Relaxed structures from a DFT study of a vacancy of Hf in HfZrO4 (Pc)

They can include metastable forms and reference structures, such as a clean host or a free molecule. Learned potentials proposed many of the starting structures, and made any amorphous part.

A periodic cell (Hf23O96Zr24, charge -4), relaxed in HSE06:
143
Lattice="-5.2731 -10.1022 5.0861 -5.25 5.0511 -10.1482 5.2808 -5.0511 -10.1641" pbc="T T T"
Zr -0.13 -1.087 -17.854
O -1.399 -4.874 -16.495
O -1.364 0.216 -16.477
O -0.703 -2.186 -15.956
Hf -2.459 -6.25 -15.239
Hf 0.192 -3.858 -15.239
Hf -2.409 -1.165 -15.232
O -3.833 -5.249 -13.956
O -3.802 -0.175 -13.953
O -1.172 0.185 -13.96
O -1.182 -4.851 -13.95
O -1.929 -7.246 -13.438
O -4.549 -2.879 -13.403
O 0.693 -2.869 -13.432
O -1.929 -2.176 -13.413
O -4.544 -7.954 -12.965
Zr -2.84 -8.952 -12.7
Zr -5.423 -6.273 -12.653
Zr -0.163 -6.242 -12.693
Zr -2.785 -3.881 -12.69
Zr 2.496 -3.881 -12.676
Zr -0.136 -1.178 -12.698
Zr -2.786 1.205 -12.662
O 3.707 -5.05 -11.557
O -4.033 -10.314 -11.368
O -1.395 -9.92 -11.421
O -4.032 -5.247 -11.392
O 1.151 -5.216 -11.424
O -1.434 -4.875 -11.411
O -4.039 -0.203 -11.405
O -1.398 0.175 -11.425
O -0.699 -7.238 -10.86
O -3.34 -2.868 -10.868
O 1.892 -2.87 -10.874
O -5.958 -2.207 -10.888
O -0.721 -2.192 -10.888
O -5.961 -7.189 -10.757
O -3.299 2.116 -10.798
O -3.256 -7.984 -10.678
Hf -2.437 -11.271 -10.15
Hf -5.06 -8.908 -10.153
Hf 0.164 -3.877 -10.16
Hf -2.448 -1.174 -10.158
Hf 0.191 -8.946 -10.142
Hf -2.443 -6.243 -10.124
Hf 2.829 -6.203 -10.144
Hf -5.091 -3.891 -10.137
Hf -5.071 1.177 -10.116
O -3.829 -10.295 -8.867
O -1.189 -9.937 -8.878
O 1.37 -5.257 -8.904
O -3.825 -5.237 -8.869
O -6.449 -4.89 -8.874
O -1.212 -4.863 -8.878
O -3.811 -0.206 -8.87
O -6.426 0.149 -8.872
O -1.187 0.169 -8.91
O 3.915 -4.926 -8.842
O -1.943 -12.305 -8.381
O 3.369 -7.297 -8.374
O 0.712 -2.881 -8.355
O -7.133 -2.215 -8.384
O -1.913 -2.189 -8.361
O -4.579 -7.934 -8.286
O 0.698 -7.915 -8.336
O -7.21 -7.219 -8.299
O -1.919 -7.199 -8.283
O -4.537 -2.882 -8.339
O -4.565 2.159 -8.314
Zr 2.518 -3.9 -7.669
Zr -2.783 -8.919 -7.621
Zr 2.49 -8.918 -7.611
Zr -5.426 -6.227 -7.59
Zr -0.137 -6.222 -7.604
Zr -2.774 -3.869 -7.607
Zr -5.413 -1.202 -7.594
Zr -0.137 -1.183 -7.64
Zr -2.794 1.202 -7.612
Zr -0.173 -11.37 -7.513
Zr -8.117 -3.861 -7.527
O -9.115 -5.429 -6.438
O -1.402 0.174 -6.369
O -4.04 -10.28 -6.34
O 1.204 -10.228 -6.344
O -1.424 -9.807 -6.328
O -4.012 -5.237 -6.331
O 1.254 -5.22 -6.345
O -6.604 -4.811 -6.317
O -1.388 -4.846 -6.332
O -4.04 -0.178 -6.329
O -8.544 -2.726 -5.961
O -0.816 -12.193 -5.882
O -3.344 -7.894 -5.785
O 1.918 -7.886 -5.791
O -5.984 -7.233 -5.796
O -0.685 -7.197 -5.764
O -3.331 -2.853 -5.812
O 1.936 -2.856 -5.773
O -5.921 -2.157 -5.758
O -0.697 -2.189 -5.823
O -3.337 2.179 -5.783
Hf -2.405 -11.305 -5.083
Hf -5.082 -8.914 -5.078
Hf 0.166 -8.921 -5.08
Hf -7.754 -6.182 -5.073
Hf -2.437 -6.217 -5.07
Hf -5.075 -3.873 -5.069
Hf 0.209 -3.845 -5.058
Hf -2.434 -1.168 -5.069
O -3.853 -10.27 -3.815
O -1.212 -9.907 -3.816
O -3.807 -5.211 -3.805
O -6.445 -4.886 -3.814
O -1.176 -4.88 -3.806
O -3.827 -0.189 -3.801
O -1.191 0.189 -3.849
O -9.034 -5.351 -3.696
O -4.548 -7.91 -3.285
O -1.925 -7.23 -3.272
O -4.567 -2.87 -3.252
O -1.918 -2.221 -3.323
O -1.962 -12.242 -3.218
O -7.16 -7.268 -3.247
O 0.698 -2.868 -3.239
Zr -2.787 -8.933 -2.558
Zr -5.432 -6.233 -2.532
Zr -0.156 -6.237 -2.534
Zr -2.78 -3.847 -2.514
Zr -0.143 -1.116 -2.462
O -4.043 -10.286 -1.29
O -1.426 -9.905 -1.252
O -4.061 -5.24 -1.258
O -1.424 -4.889 -1.255
O -3.352 -7.902 -0.769
O -5.996 -7.246 -0.741
O -3.364 -2.857 -0.731
O -0.71 -2.227 -0.708
Hf -2.47 -11.265 0.028
Hf -5.087 -8.928 -0.018
Hf -2.456 -6.25 0.023
O -3.87 -10.253 1.22
O -3.784 -5.187 1.253
O -4.554 -7.887 1.722

A periodic cell (Hf23O96Zr24, charge -2), relaxed in HSE06:
143
Lattice="-5.2731 -10.1022 5.0861 -5.25 5.0511 -10.1482 5.2808 -5.0511 -10.1641" pbc="T T T"
Zr -0.149 -1.19 -17.76
O -1.407 -4.869 -16.492
O -1.369 0.252 -16.48
O -0.707 -2.163 -15.963
O -3.308 -2.912 -15.888
Hf -2.445 -6.218 -15.227
Hf 0.152 -3.833 -15.229
Hf -2.496 -1.12 -15.227
O -1.187 -4.891 -13.975
O -1.176 0.165 -13.968
O -3.813 -5.255 -13.945
O -3.754 -0.283 -13.848
O -4.548 -7.934 -13.416
O -1.916 -7.258 -13.441
O -4.557 -2.885 -13.382
O 0.727 -2.855 -13.44
O -1.877 -2.227 -13.419
Zr -2.786 -8.926 -12.673
Zr -5.43 -6.256 -12.672
Zr -0.166 -6.255 -12.696
Zr -2.796 -3.848 -12.686
Zr 2.5 -3.846 -12.696
Zr -0.159 -1.179 -12.687
Zr -2.835 1.163 -12.677
O 1.225 -5.245 -11.461
O -4.028 -10.304 -11.397
O -1.399 -9.933 -11.408
O -4.061 -5.238 -11.4
O -1.416 -4.892 -11.442
O 3.853 -4.864 -11.415
O -1.394 0.178 -11.402
O -4.021 -0.217 -11.34
O -3.389 -7.892 -10.901
O -6.087 -7.267 -10.87
O -0.726 -7.273 -10.919
O 1.93 -2.854 -10.942
O -5.97 -2.173 -10.865
O -0.713 -2.194 -10.889
O -3.31 -2.877 -10.829
O -3.253 2.126 -10.68
Hf 2.813 -6.243 -10.163
Hf 0.181 -3.894 -10.208
Hf -5.069 -3.835 -10.151
Hf -2.444 -11.278 -10.14
Hf -5.096 -8.934 -10.141
Hf 0.211 -8.908 -10.135
Hf -2.451 -6.229 -10.144
Hf -2.424 -1.168 -10.116
Hf -5.044 1.194 -10.135
O 1.422 -5.223 -8.962
O -3.812 -10.262 -8.881
O -1.169 -9.943 -8.892
O -3.833 -5.245 -8.882
O -1.182 -4.873 -8.934
O 4.053 -4.875 -8.884
O -6.473 -4.846 -8.875
O -6.435 0.19 -8.865
O -1.177 0.207 -8.864
O -3.8 -0.194 -8.824
O 0.786 -2.861 -8.509
O -1.919 -7.278 -8.407
O -7.213 -7.233 -8.373
O -1.915 -12.269 -8.343
O -4.576 -7.915 -8.342
O 0.706 -7.914 -8.334
O 3.328 -7.221 -8.325
O -4.551 -2.857 -8.336
O -7.193 -2.171 -8.316
O -1.837 -2.197 -8.302
O -4.547 2.156 -8.257
Zr -0.014 -1.211 -7.657
Zr -0.145 -11.274 -7.603
Zr -2.779 -8.899 -7.593
Zr 2.464 -8.894 -7.589
Zr -5.433 -6.233 -7.602
Zr -8.06 -3.856 -7.577
Zr -2.758 -3.889 -7.622
Zr 2.422 -3.948 -7.646
Zr -5.413 -1.173 -7.603
Zr -2.757 1.159 -7.574
Zr -0.146 -6.179 -7.535
O 1.401 -5.382 -6.463
O -1.56 -5.042 -6.477
O -4.051 -10.287 -6.324
O 1.212 -10.294 -6.327
O -1.42 -9.937 -6.333
O -9.304 -5.24 -6.297
O -4.113 -5.184 -6.344
O -6.704 -4.868 -6.325
O -4.078 -0.167 -6.299
O -1.405 -0.069 -6.309
O 1.655 -2.622 -5.986
O 0.225 -2.408 -5.927
O -0.714 -12.312 -5.808
O -3.362 -7.895 -5.816
O -0.708 -7.275 -5.792
O -5.978 -7.228 -5.79
O -8.621 -2.857 -5.782
O -3.229 -2.85 -5.788
O -5.966 -2.191 -5.795
O -3.319 2.154 -5.753
Hf 0.165 -13.991 -5.063
Hf -2.447 -11.306 -5.062
Hf -5.087 -8.915 -5.077
Hf -2.436 -6.19 -5.06
Hf -5.1 -3.88 -5.07
Hf 0.182 -8.919 -5.037
Hf -7.722 -6.238 -5.033
Hf -2.577 -1.134 -4.964
O -3.81 -10.273 -3.802
O -1.19 -9.956 -3.798
O -3.901 -5.252 -3.819
O -9.109 -5.237 -3.775
O -6.475 -4.861 -3.797
O -1.353 -4.916 -3.757
O -3.876 -0.153 -3.796
O -1.24 0.209 -3.818
O -1.912 -12.314 -3.282
O -4.555 -7.913 -3.268
O -1.891 -7.279 -3.289
O -4.524 -2.841 -3.314
O -1.925 -2.151 -3.262
O -7.195 -7.218 -3.204
O 0.708 -2.902 -2.802
Zr -0.148 -6.122 -2.609
Zr -2.751 -3.915 -2.589
Zr -2.772 -8.88 -2.517
Zr -5.42 -6.235 -2.525
Zr -0.163 -1.221 -2.496
O -4.033 -10.172 -1.265
O -4.035 -5.228 -1.26
O -1.409 -9.898 -1.249
O -1.385 -4.825 -1.239
O -3.353 -7.867 -0.695
O -6.011 -7.301 -0.738
O -3.35 -2.859 -0.718
O -0.702 -2.141 -0.601
Hf -2.458 -11.203 0.031
Hf -5.096 -8.93 0.031
Hf -2.426 -6.204 0.009
O -3.864 -10.288 1.293
O -3.824 -5.223 1.285
O -4.577 -7.923 1.824

A periodic cell (Hf23O96Zr24), relaxed in HSE06:
143
Lattice="-5.2731 -10.1022 5.0861 -5.25 5.0511 -10.1482 5.2808 -5.0511 -10.1641" pbc="T T T"
Zr -0.13 -1.182 -17.767
O -1.401 -4.87 -16.491
O -1.335 0.231 -16.484
O -0.703 -2.18 -15.989
O -3.299 -2.922 -15.891
Hf -2.44 -6.216 -15.228
Hf 0.141 -3.84 -15.223
Hf -2.48 -1.143 -15.227
O -3.816 -5.264 -13.952
O -1.189 -4.893 -13.966
O -1.161 0.168 -13.962
O -3.733 -0.3 -13.837
O -4.549 -7.938 -13.405
O -1.901 -7.262 -13.447
O -4.55 -2.899 -13.391
O 0.731 -2.849 -13.427
O -1.855 -2.23 -13.404
Zr -2.766 -8.932 -12.681
Zr -5.42 -6.257 -12.664
Zr -0.162 -6.252 -12.68
Zr -2.788 -3.865 -12.697
Zr 2.476 -3.817 -12.664
Zr -0.137 -1.184 -12.674
Zr -2.741 1.113 -12.728
O -4.006 -10.313 -11.407
O -1.386 -9.96 -11.417
O -4.042 -5.24 -11.404
O 1.216 -5.232 -11.433
O -1.398 -4.868 -11.42
O 3.848 -4.874 -11.424
O -4.033 -0.165 -11.368
O -1.403 0.181 -11.414
O -3.405 2.245 -11.01
O -3.368 -7.902 -10.9
O -6.055 -7.26 -10.859
O -0.725 -7.28 -10.925
O -3.312 -2.86 -10.859
O 1.917 -2.854 -10.872
O -5.971 -2.178 -10.875
O -0.679 -2.158 -10.819
Hf 2.804 -6.254 -10.172
Hf 0.173 -3.891 -10.154
Hf -5.056 -3.839 -10.158
Hf -2.439 -11.284 -10.143
Hf -5.063 -8.934 -10.147
Hf 0.218 -8.918 -10.141
Hf -2.439 -6.234 -10.143
Hf -2.448 -1.178 -10.132
Hf -5.076 1.181 -10.14
O 1.445 -5.197 -8.952
O -3.805 -10.272 -8.888
O -1.163 -9.949 -8.9
O -3.823 -5.244 -8.883
O -1.181 -4.876 -8.915
O 4.056 -4.885 -8.888
O -6.449 -4.842 -8.866
O -6.436 0.172 -8.871
O -1.18 0.228 -8.896
O -3.789 -0.161 -8.846
O 0.73 -7.902 -8.351
O -1.902 -7.274 -8.402
O 3.375 -7.252 -8.389
O -4.537 -2.843 -8.36
O -1.92 -12.27 -8.337
O -4.553 -7.921 -8.343
O -7.158 -7.218 -8.31
O 0.718 -2.885 -8.259
O -7.191 -2.174 -8.33
O -1.854 -2.177 -8.312
O -4.507 2.187 -8.346
Zr -0.081 -1.113 -7.768
Zr -0.137 -11.272 -7.609
Zr -2.764 -8.901 -7.606
Zr 2.473 -8.899 -7.597
Zr -5.406 -6.239 -7.593
Zr 2.457 -3.972 -7.613
Zr -2.763 -3.893 -7.623
Zr -8.056 -3.833 -7.567
Zr -5.412 -1.181 -7.605
Zr -2.77 1.181 -7.564
Zr -0.141 -6.184 -7.526
O 1.425 -5.411 -6.461
O -1.534 -5.005 -6.458
O -4.032 -10.278 -6.332
O 1.218 -10.296 -6.337
O -1.405 -9.927 -6.336
O -9.345 -5.198 -6.313
O -4.104 -5.174 -6.336
O -6.72 -4.876 -6.323
O -4.084 -0.16 -6.301
O -1.378 -0.154 -6.308
O -0.727 -12.312 -5.808
O -3.361 -7.876 -5.825
O -0.703 -7.268 -5.791
O -5.996 -7.234 -5.779
O -8.63 -2.843 -5.786
O -3.234 -2.841 -5.806
O -5.972 -2.203 -5.815
O -3.335 2.155 -5.773
O 1.864 -2.892 -5.477
Hf -2.427 -11.291 -5.064
Hf -5.058 -8.884 -5.1
Hf -7.748 -6.243 -5.083
Hf -2.418 -6.179 -5.063
Hf -5.104 -3.88 -5.063
Hf 0.168 -13.968 -5.046
Hf 0.188 -8.926 -5.047
Hf -2.618 -1.145 -4.954
O 0.576 -2.929 -4.859
O -3.829 -10.279 -3.821
O -1.195 -9.97 -3.801
O -3.894 -5.255 -3.814
O -9.101 -5.233 -3.795
O -6.475 -4.87 -3.803
O -3.875 -0.136 -3.773
O -1.231 0.213 -3.801
O -1.335 -4.936 -3.735
O 0.775 -2.813 -3.458
O -4.554 -7.944 -3.257
O -7.205 -7.251 -3.285
O -1.896 -7.311 -3.293
O -4.494 -2.819 -3.336
O -1.868 -2.174 -3.315
O -1.947 -12.313 -3.237
Zr -0.144 -6.164 -2.599
Zr -2.751 -3.921 -2.584
Zr -2.759 -8.902 -2.526
Zr -5.429 -6.246 -2.546
Zr -0.196 -1.116 -2.516
O -4.033 -5.262 -1.263
O -4.05 -10.378 -1.24
O -1.394 -9.894 -1.249
O -1.394 -4.842 -1.231
O -6.036 -7.362 -0.784
O -0.727 -2.194 -0.772
O -3.351 -7.945 -0.705
O -3.359 -2.86 -0.749
Hf -5.072 -8.951 0.017
Hf -2.435 -6.226 0.002
Hf -2.393 -11.186 0.078
O -3.85 -10.268 1.305
O -3.818 -5.221 1.277
O -4.579 -7.912 1.789

A periodic cell (Hf23O96Zr24), relaxed in HSE06:
143
Lattice="-5.2731 -10.1022 5.0861 -5.25 5.0511 -10.1482 5.2808 -5.0511 -10.1641" pbc="T T T"
Zr -0.1 -1.217 -17.758
O -1.383 -4.863 -16.494
O -1.339 0.224 -16.505
O -0.693 -2.189 -15.982
Hf -2.426 -6.2 -15.225
Hf 0.189 -3.868 -15.243
Hf -2.475 -1.134 -15.241
O -1.161 -4.894 -13.972
O -1.163 0.163 -13.972
O -3.801 -5.25 -13.95
O -3.736 -0.267 -13.861
O -1.905 -7.255 -13.451
O -4.551 -7.933 -13.401
O -4.536 -2.889 -13.392
O 0.738 -2.871 -13.438
O -1.862 -2.221 -13.411
Zr -2.764 -8.923 -12.68
Zr -5.422 -6.254 -12.658
Zr -0.143 -6.261 -12.697
Zr -2.771 -3.862 -12.693
Zr 2.488 -3.843 -12.692
Zr -0.132 -1.2 -12.689
Zr -2.747 1.1 -12.711
O 1.226 -5.239 -11.467
O -4.01 -10.298 -11.402
O -1.392 -9.942 -11.418
O -4.038 -5.244 -11.4
O -1.389 -4.873 -11.422
O 3.855 -4.86 -11.419
O -4.026 -0.17 -11.384
O -1.404 0.167 -11.417
O -3.408 2.247 -11.029
O -3.406 -7.876 -10.902
O -6.186 -7.302 -10.889
O -0.728 -7.279 -10.927
O 1.929 -2.871 -10.88
O -5.956 -2.166 -10.871
O -3.298 -2.866 -10.85
O -0.677 -2.184 -10.841
Hf -5.077 -8.932 -10.155
Hf 2.826 -6.29 -10.211
Hf 0.186 -3.904 -10.173
Hf -5.035 -3.825 -10.158
Hf -2.437 -11.28 -10.141
Hf 0.208 -8.918 -10.137
Hf -2.43 -6.23 -10.137
Hf -2.416 -1.187 -10.116
Hf -5.067 1.165 -10.142
O 1.457 -5.254 -8.998
O -3.817 -10.267 -8.885
O -1.173 -9.939 -8.894
O -3.819 -5.241 -8.877
O -6.454 -4.858 -8.875
O -1.161 -4.875 -8.908
O 4.087 -4.916 -8.915
O -3.779 -0.167 -8.868
O -6.429 0.173 -8.87
O -1.154 0.169 -8.881
O -4.572 -7.914 -8.356
O -7.211 -7.259 -8.39
O -1.907 -7.273 -8.395
O 3.373 -7.245 -8.385
O -4.502 2.184 -8.365
O -1.924 -12.267 -8.336
O 0.719 -7.902 -8.337
O 0.787 -2.911 -8.28
O -4.532 -2.848 -8.349
O -7.181 -2.172 -8.337
O -1.844 -2.19 -8.275
Zr 2.538 -4.043 -7.755
Zr -0.061 -1.195 -7.65
Zr -0.143 -11.26 -7.607
Zr -2.77 -8.898 -7.601
Zr 2.473 -8.894 -7.604
Zr -5.411 -6.251 -7.58
Zr -2.759 -3.904 -7.6
Zr -5.395 -1.177 -7.602
Zr -2.739 1.156 -7.574
Zr -0.122 -6.172 -7.507
Zr -8.057 -3.801 -7.547
O 1.435 -5.287 -6.464
O -1.549 -5.038 -6.457
O -4.04 -10.291 -6.323
O 1.227 -10.284 -6.333
O -1.411 -9.917 -6.329
O -9.341 -5.188 -6.293
O -4.119 -5.189 -6.338
O -6.726 -4.894 -6.331
O -4.039 -0.179 -6.329
O -1.37 0.045 -6.32
O -0.718 -12.298 -5.811
O -3.367 -7.888 -5.819
O 1.939 -7.936 -5.77
O -6.009 -7.268 -5.807
O -0.688 -7.261 -5.78
O -3.248 -2.861 -5.768
O -8.625 -2.83 -5.775
O -5.977 -2.208 -5.822
O -3.334 2.181 -5.801
O -0.313 -2.167 -5.571
Hf -2.44 -11.296 -5.068
Hf -5.063 -8.918 -5.069
Hf -7.745 -6.247 -5.073
Hf -2.425 -6.195 -5.052
Hf -5.102 -3.877 -5.059
Hf 0.178 -13.948 -5.047
Hf 0.192 -8.924 -5.043
Hf -2.459 -1.193 -4.972
O 0.894 -2.576 -4.936
O -3.818 -10.301 -3.794
O -1.184 -9.978 -3.795
O -3.899 -5.272 -3.818
O -9.087 -5.229 -3.784
O -6.478 -4.877 -3.808
O -3.811 -0.171 -3.828
O -1.19 0.224 -3.787
O -1.341 -4.93 -3.738
O 0.706 -2.75 -3.542
O -1.923 -12.335 -3.27
O -7.183 -7.266 -3.296
O -1.882 -7.313 -3.294
O -4.529 -2.864 -3.302
O -4.547 -7.948 -3.248
O -1.932 -2.126 -3.186
Zr -0.148 -6.161 -2.608
Zr -2.759 -3.924 -2.581
Zr -2.754 -8.913 -2.529
Zr -5.422 -6.241 -2.541
Zr -0.184 -1.094 -2.493
O -4.03 -5.258 -1.263
O -3.957 -10.351 -1.234
O -1.36 -9.876 -1.242
O -1.388 -4.838 -1.234
O -0.704 -2.197 -0.757
O -3.338 -7.933 -0.707
O -6.005 -7.3 -0.746
O -3.361 -2.882 -0.728
Hf -5.064 -8.926 0.011
Hf -2.43 -6.219 0.002
Hf -2.396 -11.117 0.104
O -3.838 -10.221 1.332
O -3.817 -5.215 1.277
O -4.575 -7.887 1.799

A periodic cell (Hf23O96Zr24, charge -1, net moment 1 μB), relaxed in HSE06:
143
Lattice="-5.2731 -10.1022 5.0861 -5.25 5.0511 -10.1482 5.2808 -5.0511 -10.1641" pbc="T T T"
Zr -0.141 -1.197 -17.761
O -1.402 -4.867 -16.493
O -1.362 0.254 -16.491
O -0.701 -2.16 -15.96
O -3.308 -2.91 -15.893
Hf -2.441 -6.217 -15.229
Hf 0.148 -3.834 -15.223
Hf -2.493 -1.123 -15.228
O -3.819 -5.261 -13.952
O -1.194 -4.892 -13.973
O -1.176 0.168 -13.976
O -3.754 -0.283 -13.856
O -4.557 -7.942 -13.413
O -1.917 -7.26 -13.442
O -4.555 -2.892 -13.385
O 0.728 -2.854 -13.428
O -1.873 -2.225 -13.412
Zr -2.78 -8.932 -12.673
Zr -5.422 -6.258 -12.673
Zr -0.167 -6.258 -12.692
Zr -2.791 -3.858 -12.697
Zr 2.497 -3.844 -12.684
Zr -0.155 -1.174 -12.692
Zr -2.832 1.165 -12.682
O 1.221 -5.243 -11.458
O -4.02 -10.313 -11.4
O -1.392 -9.949 -11.409
O -4.048 -5.244 -11.405
O -1.406 -4.882 -11.436
O 3.854 -4.871 -11.418
O -1.386 0.184 -11.412
O -4.016 -0.218 -11.349
O -3.386 -7.897 -10.901
O -6.09 -7.267 -10.861
O -0.726 -7.28 -10.922
O 1.933 -2.867 -10.897
O -5.965 -2.171 -10.868
O -0.693 -2.173 -10.858
O -3.301 -2.876 -10.841
O -3.251 2.123 -10.684
Hf 2.811 -6.261 -10.178
Hf 0.176 -3.893 -10.194
Hf -5.048 -3.826 -10.162
Hf -2.438 -11.288 -10.138
Hf -5.084 -8.941 -10.143
Hf 0.215 -8.92 -10.14
Hf -2.443 -6.233 -10.147
Hf -2.436 -1.163 -10.14
Hf -5.044 1.186 -10.14
O 1.426 -5.23 -8.977
O -3.81 -10.266 -8.89
O -1.166 -9.949 -8.895
O -3.829 -5.248 -8.884
O -1.18 -4.875 -8.93
O 4.052 -4.879 -8.895
O -6.46 -4.848 -8.881
O -6.436 0.18 -8.873
O -1.175 0.211 -8.886
O -3.795 -0.194 -8.828
O -1.912 -7.274 -8.403
O -7.188 -7.223 -8.352
O 0.759 -2.881 -8.402
O -1.92 -12.266 -8.328
O -4.567 -7.923 -8.339
O 0.712 -7.916 -8.343
O 3.334 -7.222 -8.332
O -4.546 -2.858 -8.343
O -7.192 -2.178 -8.321
O -1.838 -2.192 -8.31
O -4.544 2.147 -8.256
Zr -0.062 -1.16 -7.751
Zr 2.468 -3.987 -7.698
Zr -0.138 -11.278 -7.607
Zr -2.766 -8.905 -7.604
Zr 2.467 -8.899 -7.595
Zr -5.409 -6.241 -7.59
Zr -2.759 -3.894 -7.626
Zr -8.061 -3.848 -7.565
Zr -5.412 -1.176 -7.605
Zr -2.771 1.167 -7.571
Zr -0.138 -6.181 -7.537
O 1.415 -5.366 -6.474
O -1.532 -5.013 -6.47
O -4.032 -10.29 -6.337
O 1.219 -10.296 -6.332
O -1.405 -9.932 -6.336
O -9.301 -5.242 -6.298
O -4.093 -5.184 -6.342
O -6.694 -4.867 -6.331
O -4.077 -0.167 -6.297
O -1.376 -0.134 -6.321
O -0.714 -12.313 -5.8
O -3.355 -7.893 -5.822
O -0.702 -7.267 -5.794
O -5.966 -7.217 -5.781
O -8.625 -2.856 -5.785
O -3.225 -2.849 -5.795
O 1.626 -2.769 -5.781
O -5.966 -2.194 -5.799
O -3.316 2.143 -5.751
O 0.361 -2.445 -5.744
Hf 0.173 -13.994 -5.068
Hf -2.435 -11.301 -5.073
Hf -5.07 -8.904 -5.103
Hf -2.423 -6.184 -5.069
Hf -5.098 -3.882 -5.069
Hf 0.185 -8.921 -5.043
Hf -7.721 -6.238 -5.038
Hf -2.601 -1.135 -4.955
O -3.827 -10.28 -3.825
O -1.196 -9.965 -3.802
O -3.899 -5.262 -3.82
O -9.11 -5.242 -3.778
O -6.473 -4.866 -3.798
O -1.346 -4.923 -3.762
O -3.886 -0.147 -3.786
O -1.245 0.207 -3.827
O -1.939 -12.306 -3.25
O -4.556 -7.939 -3.26
O -1.895 -7.292 -3.292
O -4.517 -2.839 -3.323
O -1.917 -2.161 -3.277
O -7.197 -7.224 -3.206
O 0.718 -2.894 -2.815
Zr -0.144 -6.131 -2.613
Zr -2.75 -3.925 -2.592
Zr -2.768 -8.892 -2.528
Zr -5.42 -6.247 -2.53
Zr -0.163 -1.22 -2.495
O -4.022 -10.296 -1.268
O -1.386 -9.885 -1.25
O -4.029 -5.254 -1.26
O -1.383 -4.834 -1.244
O -3.345 -7.921 -0.698
O -6.01 -7.333 -0.741
O -3.351 -2.871 -0.734
O -0.701 -2.149 -0.61
Hf -5.083 -8.956 0.026
Hf -2.425 -6.219 0.003
Hf -2.384 -11.158 0.078
O -3.853 -10.289 1.296
O -3.822 -5.231 1.28
O -4.581 -7.932 1.813

A periodic cell (Hf23O96Zr24, charge -2), relaxed in HSE06:
143
Lattice="-5.2731 -10.1022 5.0861 -5.25 5.0511 -10.1482 5.2808 -5.0511 -10.1641" pbc="T T T"
Zr -0.148 -1.19 -17.762
O -1.406 -4.869 -16.493
O -1.368 0.253 -16.481
O -0.706 -2.163 -15.964
O -3.307 -2.912 -15.889
Hf -2.443 -6.218 -15.228
Hf 0.154 -3.833 -15.23
Hf -2.495 -1.12 -15.228
O -1.186 -4.891 -13.976
O -1.175 0.165 -13.969
O -3.812 -5.255 -13.946
O -3.753 -0.283 -13.849
O -4.547 -7.933 -13.417
O -1.914 -7.258 -13.442
O -4.556 -2.885 -13.383
O 0.728 -2.855 -13.441
O -1.876 -2.227 -13.42
Zr -2.784 -8.926 -12.674
Zr -5.428 -6.256 -12.673
Zr -0.165 -6.255 -12.697
Zr -2.795 -3.848 -12.687
Zr 2.501 -3.846 -12.697
Zr -0.157 -1.179 -12.688
Zr -2.834 1.163 -12.678
O 1.226 -5.244 -11.462
O -4.027 -10.304 -11.398
O -1.398 -9.933 -11.409
O -4.06 -5.238 -11.401
O -1.415 -4.892 -11.444
O 3.854 -4.864 -11.416
O -1.393 0.178 -11.403
O -4.019 -0.217 -11.341
O -3.388 -7.892 -10.902
O -6.086 -7.267 -10.871
O -0.725 -7.273 -10.92
O 1.932 -2.854 -10.943
O -5.969 -2.173 -10.867
O -0.712 -2.193 -10.89
O -3.308 -2.877 -10.83
O -3.252 2.125 -10.68
Hf 2.814 -6.243 -10.164
Hf 0.182 -3.894 -10.209
Hf -5.068 -3.835 -10.152
Hf -2.443 -11.277 -10.141
Hf -5.095 -8.934 -10.142
Hf 0.212 -8.908 -10.136
Hf -2.449 -6.228 -10.146
Hf -2.423 -1.167 -10.118
Hf -5.043 1.194 -10.137
O 1.423 -5.222 -8.963
O -3.811 -10.262 -8.882
O -1.168 -9.943 -8.893
O -3.832 -5.245 -8.883
O -1.181 -4.873 -8.935
O 4.055 -4.875 -8.885
O -6.472 -4.845 -8.876
O -6.433 0.19 -8.867
O -1.175 0.208 -8.865
O -3.798 -0.194 -8.825
O 0.787 -2.861 -8.509
O -1.918 -7.278 -8.408
O -7.212 -7.233 -8.374
O -1.914 -12.269 -8.344
O -4.575 -7.915 -8.343
O 0.707 -7.914 -8.335
O 3.329 -7.221 -8.326
O -4.549 -2.857 -8.337
O -7.192 -2.171 -8.317
O -1.835 -2.197 -8.303
O -4.546 2.156 -8.258
Zr -0.013 -1.211 -7.658
Zr -0.144 -11.274 -7.604
Zr -2.777 -8.899 -7.594
Zr 2.466 -8.894 -7.59
Zr -5.432 -6.233 -7.603
Zr -8.058 -3.856 -7.578
Zr -2.757 -3.888 -7.623
Zr 2.423 -3.948 -7.646
Zr -5.412 -1.173 -7.604
Zr -2.756 1.159 -7.575
Zr -0.145 -6.178 -7.536
O 1.402 -5.382 -6.464
O -1.558 -5.042 -6.478
O -4.05 -10.287 -6.325
O 1.213 -10.294 -6.328
O -1.418 -9.937 -6.334
O -9.303 -5.24 -6.298
O -4.112 -5.184 -6.345
O -6.703 -4.868 -6.326
O -4.076 -0.167 -6.3
O -1.404 -0.069 -6.31
O 1.656 -2.622 -5.987
O 0.225 -2.407 -5.928
O -0.713 -12.311 -5.809
O -3.361 -7.895 -5.817
O -0.707 -7.275 -5.793
O -5.976 -7.228 -5.791
O -8.62 -2.857 -5.783
O -3.228 -2.85 -5.789
O -5.965 -2.19 -5.796
O -3.318 2.155 -5.754
Hf 0.167 -13.991 -5.065
Hf -2.446 -11.306 -5.063
Hf -5.085 -8.915 -5.078
Hf -2.434 -6.19 -5.062
Hf -5.099 -3.88 -5.071
Hf 0.183 -8.919 -5.038
Hf -7.72 -6.237 -5.034
Hf -2.575 -1.134 -4.965
O -3.808 -10.272 -3.803
O -1.189 -9.956 -3.799
O -3.9 -5.252 -3.82
O -9.108 -5.237 -3.776
O -6.474 -4.861 -3.798
O -1.352 -4.916 -3.758
O -3.875 -0.153 -3.797
O -1.238 0.209 -3.819
O -1.911 -12.314 -3.283
O -4.554 -7.913 -3.269
O -1.89 -7.279 -3.291
O -4.522 -2.841 -3.315
O -1.924 -2.151 -3.263
O -7.194 -7.217 -3.205
O 0.709 -2.902 -2.801
Zr -0.146 -6.122 -2.61
Zr -2.75 -3.914 -2.59
Zr -2.771 -8.88 -2.519
Zr -5.419 -6.235 -2.526
Zr -0.161 -1.221 -2.497
O -4.032 -10.172 -1.267
O -1.408 -9.898 -1.25
O -4.033 -5.228 -1.261
O -1.383 -4.825 -1.24
O -3.352 -7.867 -0.696
O -6.01 -7.301 -0.738
O -3.348 -2.859 -0.719
O -0.701 -2.14 -0.601
Hf -2.457 -11.203 0.03
Hf -5.095 -8.93 0.03
Hf -2.424 -6.203 0.008
O -3.863 -10.288 1.292
O -3.823 -5.223 1.284
O -4.576 -7.923 1.823
